{"formula": "RuW", "sg": "Pm3̄m", "xc": "HSE06", "remark": "doubtful", "net moment [μB/atom]": 0.70}
{"formula": "VNaCl₃", "sg": "P6₃/mmc", "xc": "WC", "remark": "not the ground state", "net moment [μB/atom]": 0.59}
{"formula": "NiFeP", "sg": "P6̄2m", "case": "[112̄0]–[0001] shear strain: +1.8%", "xc": "MS0", "net moment [μB/atom]": 0.62}
{"formula": "ordered MnAl₀.₇₅In₀.₂₅", "sg": "I4/mmm", "xc": "r2SCAN", "net moment [μB/atom]": 1.48}
{"formula": "NiO", "sg": "R3̄m", "case": "-3% axial strain along [11̄00] at fixed cross-section", "xc": "r²SCANh", "net moment [μB/atom]": 0.00}
{"formula": "MnO", "sg": "Cmc2₁", "case": "-3% biaxial strain in (001), no Poisson relaxation", "xc": "r²SCAN0", "net moment [μB/atom]": 0.00}
{"formula": "stannite SnCoAg₂S₄", "case": "biaxial ε∥ = -1.6%, (100) plane", "xc": "PBEsol", "net moment [μB/atom]": 0.00}
{"formula": "Pd₅TiSi₄", "sg": "P4/mmm", "xc": "PBEsol+SOC", "net moment [μB/atom]": 0.08}
{"formula": "VMgI₄", "sg": "P2/m", "xc": "rVV10", "net moment [μB/atom]": 0.50}
{"formula": "CrMnTaS₆", "sg": "Cm", "xc": "r²SCAN-L", "net moment [μB/atom]": 0.67}
{"formula": "CoFeMn₂Y₂Ge₄", "sg": "C222", "xc": "r2SCAN", "net moment [μB/atom]": 1.10}
{"formula": "V₂MnS₆", "sg": "C2/m", "xc": "HSE06+D3(BJ)", "remark": "doubtful", "net moment [μB/atom]": 0.06}